Computed values

Calculations on hcp iridium (at 10 GPa) with DFT (r2SCAN) (remark: doubtful) yield a mean Fermi speed of 5.599 10⁵ m/s. With WC, we obtain for cubic NiW2 in Fm-3m (remark: doubtful) a mean Fermi speed of 3.649 10⁵ m/s.